Computed values

| Compound | Space group | Functional | Remark | Structural energy difference relative to the P3221 form [meV atom⁻¹] |
|---|---|---|---|---|
| stishovite (silica) | - | PBE+D3 | - | 106.8 |
| trigonal Se | P3121 | CHGNet 0.3.0 (machine-learned potential) | - | 0.00 |
| trigonal Te | P3121 | rSCAN | doubtful: it includes the strain energy of another functional's geometry | 0.01 |
| HgTe | F-43m | DFT-LDA | doubtful: it includes the strain energy of another functional's geometry | -29.98 |
| quartz-type germanium dioxide | - | PBE+D3 | - | 0.00 |